First-principles data

KSmS2 (R-3m) / MS-PBEl / net magnetic moment μ: 1.2 μB/atom
C54 TiGe2 (Fddd), +1% biaxial strain in the (010) plane / r²SCAN / electronic density of states near the Fermi level (within about 0.2 eV): 0.344 states/eV per atom / strain energy: 3.528 meV atom⁻¹ / average of the two in-plane principal stresses (tension taken as positive): 3.426 GPa
Ga1 I3 Na2 (C2/m, No. 12), Immm-ordered / HSE06 / volume per atom: 35 Å3/atom
VMo2TaTe8 (P3m1) / LDA / electronic density of states near the Fermi level (within about 0.4 eV): 0.435 states/eV per atom / spin polarisation near the Fermi level: -4.26 % / largest atomic spin magnetic moment: 0.757 μ_B
Hf2PtGe (P21/m), +1.5% biaxial strain in the (001) plane / PET-OMat-S (machine-learned potential) / volume per atom: 19 Å3/atom
Li1 Ni2 (Pnma, No. 62), in the MgNi₂ lattice / AM05 / electronic density of states near the Fermi level (within about 0.4 eV): 1.311 states/eV per atom / spin polarisation near the Fermi level: -53.60 % / largest atomic spin magnetic moment: 0.503 μ_B
As1 Ga4 In3 P6 (Cm, No. 8), ε_biax = -2.25% in the (100) plane / vdW-DF3-opt2 / computed direct band gap: 0.860 eV
Cs2UCl6 (P-3m1) / r²SCAN / largest atomic spin magnetic moment: 2.046 μ_B
Al2 As1 Ga3 N1 P3 (C222₁, No. 20), ε_biax = +1.5% in the (001) plane / HSE06 / computed energy gap: 1.8 eV
Al2 Co1 Ru2 (Imm2, No. 44) / PET-OMat-S (machine-learned potential) (remark: without LO-TO splitting) / highest phonon wavenumber at q = 0 (without LO–TO splitting): 373 cm⁻¹
Co1 Mn1 Ni6 (Pmm2, No. 25), uniaxially strained by +1.5% along [001] / MEAM (force field) / strain energy: 1.785 meV atom⁻¹ / uniaxial stress (tension positive): 3.387 GPa
Cu1 Rh1 (P3m1, No. 156), 2 GPa / LDA / electronic density of states near the Fermi level (within about 0.2 eV): 1.058 states/eV per atom / average electron speed at the Fermi level: 3.360 10⁵ m/s
Ba2 O7 Sn2 Sr1 (I4/mmm, No. 139), 5 GPa / PBEsol (remark: doubtful) / hole effective mass mh* harmonically averaged over directions: 2.783 m_0
Mo1 Pt4 S6 Se4 (P3m1, No. 156) / r2SCAN+rVV10 / electronic density of states near the Fermi level (within about 0.4 eV): 0.222 states/eV per atom
C1 In1 N2 Ti4 (P6̄m2, No. 187) / r²SCAN / E_f: -1.3 eV per atom
Ag8 Sn3 (C2/m, No. 12) / r²SCAN / bulk modulus B0: 85 GPa